DFT results

crystal, symmetry, case, method, configuration coordinate displacement ΔQ for the -2/-3 transition [amu^½ Å], peak atomic displacement for the -2/-3 charge-state pair [Å]
wurtzite aluminum nitride, "P6_3mc, hexagonal", "Y–vacancy defect pair (Y_{Al}–V_{Al}), net spin moment: 1 μB for charge -2, 0 μB for charge -3, metastable defect configuration for charge -3", HSE06 hybrid DFT, 2.13, 0.31